| Formula | Space group | Case | Theory | Eg used (HSE06+SOC, < 0 for band overlap) [eV] |
|---|---|---|---|---|
| tetradymite Bi2Te2S | - | temperature: 600, bands: hse06, doping: 20 | r2SCAN's bands fitted to HSE06's (with spin-orbit coupling) | 0.11 |
| Ga2SiTe | I-42d | temperature: 900, bands: hse06, doping: 19 | r2SCAN's bands fitted to HSE06's (with spin-orbit coupling) | 1.24 |
| Sr2Sn | Pnma | temperature: 900, bands: hse06, doping: 20 | r2SCAN's bands fitted to HSE06's (with spin-orbit coupling) | 0.57 |
| Na2PdO2 | Immm | temperature: 600, bands: hse06, doping: 19 | r2SCAN's bands fitted to HSE06's (with spin-orbit coupling) | 3.24 |
| Bi3InSe6 | R3m | temperature: 900, bands: hse06, doping: 19 | r2SCAN's bands fitted to HSE06's (with spin-orbit coupling) | 0.30 |
| chalcopyrite ZnSiAs2 | - | temperature: 600, bands: hse06, doping: 20 | r2SCAN's bands fitted to HSE06's (with spin-orbit coupling) | 1.68 |
| GaS2 | P-1 | temperature: 300, bands: hse06, doping: 19 | r2SCAN's bands fitted to HSE06's (with spin-orbit coupling) | 2.15 |
| K2ThS3 | C2/m | temperature: 600, bands: hse06, doping: 19 | r2SCAN's bands fitted to HSE06's (with spin-orbit coupling) | 3.92 |
| Mg5SeS4 | R-3m | temperature: 900, bands: hse06, doping: 19 | r2SCAN's bands fitted to HSE06's (with spin-orbit coupling) | 2.78 |
| La4In4O11 | P1 | temperature: 900, bands: hse06, doping: 19 | r2SCAN's bands fitted to HSE06's (with spin-orbit coupling) | 2.04 |
| La2MgNiO6 | R-3 | temperature: 600, bands: hse06, doping: 19 | r2SCAN's bands fitted to HSE06's (with spin-orbit coupling) | 2.66 |
| Cu2TiSe3 | C2/m | temperature: 600, bands: hse06, doping: 19 | r2SCAN's bands fitted to HSE06's (with spin-orbit coupling) | 0.76 |
| KSnSb | P6_3mc | temperature: 600, bands: hse06, doping: 19 | r2SCAN's bands fitted to HSE06's (with spin-orbit coupling) | 0.65 |
| In7AlAs8 | F-43m | temperature: 900, bands: hse06, doping: 19 | r2SCAN's bands fitted to HSE06's (with spin-orbit coupling) | 0.63 |
| Mg3ZnSe4 | P-43m | temperature: 900, bands: hse06, doping: 19 | r2SCAN's bands fitted to HSE06's (with spin-orbit coupling) | 3.11 |
| CdGa4Sb4S | R3m | temperature: 900, bands: hse06, doping: 19 | r2SCAN's bands fitted to HSE06's (with spin-orbit coupling) | 0.50 |